First-principles data

PBEsol predicts that Ca3 Li2 Sr1 in P4mm (in the unit cell of SrCa<sub>3</sub>Zn<sub>2</sub>) has a calculated E<sub>gap</sub> of 0.00 eV.

BEEF-vdW predicts that Mg1 O3 Zn2 in P3m1 ((0001) in-plane biaxial strain of +3%) has an E<sub>strained</sub> − E<sub>unstrained</sub> of 15.61 meV per atom and a mean in-plane stress (negative in compression) of 6.739 GPa.